{"compound": "titanium dioxide", "space_group": "Pnma, No. 62", "system": "(001) face, d_slab = 18.0 Å", "method": "optB86b-vdW", "calculated band gap [eV]": 2.57, "measured": "bulk TiO2 (phase not stated): band gap 3.0 eV (bulk)"}